First-principles data

the second transition state in the aqueous oxidation of the Ge-Si bond of Ge(OH)2-Si on an edge of a ten-atom cage cut from silicon and capped with H, as on a (100) face, with Si elsewhere (a cluster model of SiGe) by H2O2, 3 further explicit waters, etchant at 1 mol/L, multistep oxidation; at this point: Ge-Si breaks and H transfer; ωB97M-V/SMD//B3LYP-D4; Wiberg bond order (WBO) of the germanium–silicon bond to the leaving group 0.36; charge of the central Ge in Knizia's intrinsic atomic orbital scheme 0.54 e; leaving Si atom charge (IAO) 0.55 e
second transition state in the aqueous oxidation of the Ge-Si bond of Ge(OH)2-Si on an edge of a ten-atom cage cut from silicon and capped with H, as on a (100) face, with Si elsewhere (a cluster model of SiGe) by peracetic acid, 3 further explicit waters, etchant at 1 mol/L, multistep oxidation; at this point: Ge-O forms, Ge-Si breaks and O-O breaks; ωB97M-V/SMD//B3LYP-D4; Wiberg bond order (WBO) of the germanium–silicon bond to the leaving group 0.64; charge of the central Ge in Knizia's intrinsic atomic orbital scheme 0.71 e; leaving Si atom charge (IAO) 0.45 e; Wiberg bond index of the forming Ge–O bond 0.11
1st TS for Ge-Si cleavage with OH⁻(aq) as the etching species and the Ge(SiH3)(OH)2-SiH3 cluster standing in for SiGe, 4 further explicit waters, etchant at 1 mol/L, associative path; at this point: Ge-O forms and H transfer; ωB97M-V/SMD//B3LYP-D4; Wiberg bond order (WBO) of the germanium–silicon bond to the leaving group 0.94; charge of the central Ge in Knizia's intrinsic atomic orbital scheme 0.86 e; leaving Si atom charge (IAO) 0.40 e; Wiberg bond index of the forming Ge–O bond 0.10